DFT results

Compound	Symmetry	Case	Functional	Remark	Effective mass of electrons [mₑ]
ordered Cd0.25Zn0.75Se0.25Te0.75	Amm2	-	PBEsol+D3(BJ)	-	0.09
Al1 As1 B1 N1	Amm2	-	r2SCAN+rVV10	-	0.52
Al3SbS4Se2	Cm	-	DFT-r2SCAN	-	1.37
K2HfWO6	Fm-3m	-	DFT (LDA)	doubtful	0.44
rubidium dibromoiodide (RbIBr2)	R-3m	-	DFT-HSE06	-	0.77
As1 Ba1 Ir1 O6	P312	-	HISS	-	2.51
CsBaAs	P4/nmm	-	HLE16	doubtful	1.22
Ge1 Pt3 Si2 Ti1 Zr2	Imm2	-	DFT-r2SCAN	doubtful	0.79
Ag1 Al2 Au1 O4	P-6m2	1/1 superlattice	LAK	-	0.54
Br4 Li1 Ni1	I-4	-	SCAN+rVV10	not the ground state; doubtful: it relaxed to a cell whose proportions differ from the given one's by over 8%	2.40
MgCdO2	I-42d	-	DFT-HSE06	-	0.30
Mg3Ga3Si2TaO14	P321	-	DFT-r2SCAN	-	0.58